Simulation summary

r²SCAN+rVV10 predicts that the band of the symmetric N-H stretch of weakly hydrogen-bonded NH2 bonded to Si (5 modes per cell) at the reacting site before the step Mo(CO)6 → Mo(CO)5* + CO on β-Si3N4(0001) with surface densities of 6.0 nm⁻² for NH2 and 6.0 nm⁻² for NH (supercell cross-section 1.5 nm²) (remark: such values missed their lab check in r2SCAN+rVV10; rough for a hydrogen-bonded group) has a Morse-corrected vibrational frequency of 3340 cm-1.
r²SCAN+rVV10 predicts that the band of the O-H stretch of weakly hydrogen-bonded OH bonded to two Al (the higher in wavenumber of 2 such; 2 modes per cell) at the reacting site after the step O-H* + MoOCl4 → O-MoOCl3* + HCl on hydroxylated α-Al2O3(0001), with 15.3 bridging OH per nm² (1.4 nm² cell) (remark: such values missed their lab check in r2SCAN+rVV10; the product may have lower forms; rough for a hydrogen-bonded group) has a Morse-corrected vibrational frequency of 3509 cm-1.
r²SCAN+rVV10 gives the band of the O-H stretch of weakly hydrogen-bonded OH bonded to Si (one mode per cell) at the reacting site after the step Mo(CO)6 → Mo(CO)5* + CO on low-cristobalite SiO2(101) (single-silanol coverage: 4.9 nm⁻²) (supercell cross-section 1.6 nm²) (remark: such values missed their lab check in r2SCAN+rVV10; the product may have lower forms; rough for a hydrogen-bonded group) a Morse-corrected vibrational frequency of 3621 cm-1.
r²SCAN+rVV10 gives the band of the N-H stretch of weakly hydrogen-bonded NH bonded to three Al (6 modes per cell) on AlN(10-10) with 1 ML OH atop surface Al and 1 ML H atop surface N (one per site) (supercell cross-section 0.9 nm²) (remark: rough for a hydrogen-bonded group) a Morse-corrected vibrational frequency of 3171 cm-1.